Calculated properties

the (100) Al2 O1 Y4 surface (I4/mmm) (6.8 Å film) was studied in DFT-PBEsol, where its work function φ equals 2.99 eV.

Within DFT-PBEsol, the (010) Fe5 Ni3 Pd1 Pt1 surface (Amm2) (3.6 Å film) is found to have a work function φ of 4.77 eV.

Within optB86b-vdW, a (110) slab of Co1 Ga1 Mn1 Nb1 (about 10 Å thick, with Rh for the outermost Co) is found to have a work function φ of 4.68 eV.

the (0001) Ag3 Al1 Zn3 surface (P6₃/m) (11.1 Å film) was studied in DFT-HSE06, where its work function φ equals 4.57 eV.

Within DFT-r2SCAN, the (110) surface of Ta2Ru (P4/mmm) (9.0 Å film) is found to have a work function φ of 4.52 eV.

the (100) Al2 Pt1 Y1 Zn1 surface (I4mm) (12.2 Å film) was studied in DFT-HSE06, where its work function φ equals 4.24 eV.

The (110) surface of Rh8Pd (I4/mmm) (11.4 Å film) was studied in DFT-PBEsol, where its work function φ equals 5.24 eV.

the (100) Ge1 N1 Sc3 surface (P4/mbm) (9.1 Å film) was studied in DFT-HSE06, where its work function φ equals 2.59 eV.

The (100) surface of Mo2Sb3 (C2/m) (17.8 Å film) was studied in DFT-HSE06, where its work function φ equals 5.02 eV.

the (0001) Ag2 Cu3 surface (R3̄m) (10.7 Å film) was studied in DFT-HSE06, where its work function φ equals 4.43 eV.

A (100) film of NiAl2 (about 8 Å thick ({100} on the underlying tetragonal axes), with Ga for the outermost Al) was studied in HLE17, where its work function φ equals 5.12 eV.

the (101) Hf4 Ni1 Si1 surface (P4/mcc) (4.0 Å film) was studied in DFT-r2SCAN, where its work function φ equals 3.88 eV.

Within rev-vdW-DF2, the (100) Pb1 Se1 Sn4 Te4 surface (I4/mmm) (6.6 Å film) is found to have a work function φ of 4.37 eV.

the (010) Cu2 Ge1 Se1 Te2 surface (Imm2) (12.3 Å film) was studied in DFT-r2SCAN, where its work function φ equals 4.86 eV.

The (110) surface of Y3CuZn2 (P4/mmm) (9.8 Å film) was studied in DFT-HSE06, where its work function φ equals 3.41 eV.

Within DFT-r2SCAN, the (001) Pd4 Ti4 Zn1 surface (I4/mmm) (7.6 Å film) is found to have a work function φ of 4.08 eV.

Within WC, the (100) Fe1 Pt2 Ti1 surface (I4/mmm) (3.8 Å film) (remark: doubtful) is found to have a work function φ of 4.41 eV.

Within optB88-vdW, the (100) Hf1 In1 Ir2 surface (I4/mmm) (8.6 Å film) is found to have a work function φ of 4.51 eV.

A (10-10) film of Zr6AlAs2 (about 13 Å thick (on the ordered crystal's own axes)) was studied in DFT-HSE06, where its work function φ equals 3.37 eV.

Within r2SCAN+rVV10, the (110) Ag3 Ru1 Sc4 surface (P4/mmm) (11.5 Å film) is found to have a work function φ of 3.80 eV.

the (010) Co1 Fe1 Pt2 surface (Cm) (5.4 Å film) was studied in DFT-HSE06, where its work function φ equals 4.67 eV.

Within DFT-r2SCAN, the (101) Al1 Pd3 surface (I4/mcm) (6.7 Å film) is found to have a work function φ of 4.83 eV.

Within DFT-PBEsol, the (110) Dy1 Tl1 surface (Pm3̄m) (8.0 Å film) is found to have a work function φ of 3.65 eV.

Within HISS, the (10-11) surface of W7Cr6 (R-3m) (8.2 Å film) is found to have a work function φ of 4.57 eV.